Simulation summary

- Sc₃Pd₄Sn₄ (Immm): DFT-r2SCAN average net Bader charge per Sc atom 1.57 e, average net Bader charge per Pd atom -0.85 e, average net Bader charge per Sn atom -0.33 e
- SrAgInSn₂ (I4̄m2): DFT-r2SCAN average net Bader charge per Sr atom 1.44 e, average net Bader charge per Ag atom -0.37 e, average net Bader charge per In atom 0.03 e, average net Bader charge per Sn atom -0.55 e
- C₂₀H₁₈Br₂O₄ (P1̄): r2SCAN+rVV10 average net Bader charge per C atom 0.18 e, average net Bader charge per H atom 0.08 e, average net Bader charge per O atom -1.19 e, average net Bader charge per Br atom -0.18 e
- α-Mg₄B₂S₆O₂₅: DFT-r2SCAN average net Bader charge per Mg atom 1.80 e, average net Bader charge per B atom 2.48 e, average net Bader charge per S atom 4.14 e, average net Bader charge per O atom -1.48 e
- NiB₁₂H₁₂ (C2/c): r2SCAN+rVV10 average net Bader charge per Ni atom 1.01 e, average net Bader charge per B atom 0.50 e, average net Bader charge per H atom -0.58 e
- PtC₁₀N₂H₁₀Cl₂ (P1̄): r2SCAN+rVV10 average net Bader charge per N atom -1.27 e, average net Bader charge per H atom 0.10 e, average net Bader charge per Pt atom 0.71 e, average net Bader charge per C atom 0.19 e, average net Bader charge per Cl atom -0.54 e
- VB (vanadium monoboride) (Pnma): DFT-r2SCAN average net Bader charge per V atom 1.10 e, average net Bader charge per B atom -1.10 e
- ordered Fe₃Ga₀.₅Al₀.₅ (P4/mmm): DFT-r2SCAN average net Bader charge per Fe atom -0.22 e, average net Bader charge per Ga atom -0.10 e, average net Bader charge per Al atom 1.40 e
- La3Ag2Ga4 (C2/m): DFT-r2SCAN average net Bader charge per La atom 1.43 e, average net Bader charge per Ag atom -0.86 e, average net Bader charge per Ga atom -0.64 e
- CsAgZnCl₅ (C2/c): r2SCAN+rVV10 average net Bader charge per Cs atom 0.88 e, average net Bader charge per Ag atom 0.87 e, average net Bader charge per Zn atom 1.18 e, average net Bader charge per Cl atom -0.58 e
- Os₂B₃ (P6₃/mmc): DFT-r2SCAN average net Bader charge per Os atom 0.05 e, average net Bader charge per B atom -0.03 e
- AuCr₂S₄ (Fd3̄m): DFT-r2SCAN average net Bader charge per Au atom 0.31 e, average net Bader charge per Cr atom 1.39 e, average net Bader charge per S atom -0.77 e
- MgMnAsO₆ (P3̄1c): r2SCAN+U average net Bader charge per Mg atom 1.78 e, average net Bader charge per Mn atom 2.04 e, average net Bader charge per As atom 2.91 e, average net Bader charge per O atom -1.12 e
- Rb₂UNpSe₆ (Fm3̄m): r2SCAN+rVV10 average net Bader charge per Rb atom 0.84 e, average net Bader charge per U atom 1.99 e, average net Bader charge per Np atom 1.87 e, average net Bader charge per Se atom -0.93 e
- GdAgSi (P6̄2m): DFT-r2SCAN average net Bader charge per Gd atom 1.52 e, average net Bader charge per Ag atom -0.46 e, average net Bader charge per Si atom -1.06 e
- Ca₃Zn₂Sn₇ (P2/m): DFT-r2SCAN average net Bader charge per Ca atom 1.39 e, average net Bader charge per Zn atom -0.16 e, average net Bader charge per Sn atom -0.55 e
- Fe₂Ti₃Sn(PO₄)₆ (P1): r2SCAN+U average net Bader charge per Fe atom 1.56 e, average net Bader charge per Ti atom 2.28 e, average net Bader charge per Sn atom 2.75 e, average net Bader charge per P atom 3.91 e, average net Bader charge per O atom -1.51 e
- ZnVO3 (P-1): r2SCAN+U average net Bader charge per Zn atom 1.38 e, average net Bader charge per V atom 2.20 e, average net Bader charge per O atom -1.19 e
- LiBa₃RhO₆ (C2/c): DFT-r2SCAN average net Bader charge per Li atom 0.91 e, average net Bader charge per Ba atom 1.55 e, average net Bader charge per Rh atom 1.74 e, average net Bader charge per O atom -1.21 e
- Mg₂Ru₂Si (P4/mbm): DFT-r2SCAN average net Bader charge per Mg atom 1.57 e, average net Bader charge per Ru atom -1.73 e, average net Bader charge per Si atom 0.32 e
- NH₄RbBr₂ (I4₁/amd): DFT-r2SCAN average net Bader charge per Rb atom 0.85 e, average net Bader charge per N atom -1.13 e, average net Bader charge per H atom 0.48 e, average net Bader charge per Br atom -0.82 e
- SrRhPdGe2 (I-4m2): DFT-r2SCAN average net Bader charge per Sr atom 1.41 e, average net Bader charge per Rh atom -0.61 e, average net Bader charge per Pd atom -0.56 e, average net Bader charge per Ge atom -0.12 e
- CuMg₆ZnO₈ (P4/mmm): r2SCAN+U average net Bader charge per Cu atom 1.18 e, average net Bader charge per Mg atom 1.75 e, average net Bader charge per Zn atom 1.31 e, average net Bader charge per O atom -1.62 e
- Sr₃Cu₂O₅ (Immm): DFT-r2SCAN average net Bader charge per Sr atom 1.56 e, average net Bader charge per Cu atom 0.96 e, average net Bader charge per O atom -1.32 e